Simulation summary

HfSiO4 (I41/amd), Al on Si's site next to a vacancy of O
functional: HSE06
transition level above valence band (-1/-2): 6.87 eV
transition level below conduction band (-1/-2): 0.37 eV
transition level above valence band (-2/-3): 6.96 eV
transition level below conduction band (-2/-3): 0.28 eV